Computed values

According to r2SCAN, an In atom (bonded to 6 O; 2.83 Å from the defect) at interstitial H (charge -1; as a hydroxyl; nearest metals Ga at 2.4 Å, Zn at 2.6 Å, In at 2.8 Å, Ga at 3.1 Å and Zn at 3.3 Å) in amorphous-phase InGaZnO$_4$ (remark: such values missed their lab check, which had only other elements; a learned potential made the glass; metals trap two of the electrons, and in HSE06 such forms are almost never as stable as charge +1; includes a lasting rearrangement of the glass) has a ¹¹⁵In quadrupolar coupling constant C_Q of -291 MHz and a quadrupole asymmetry parameter η of 0.28.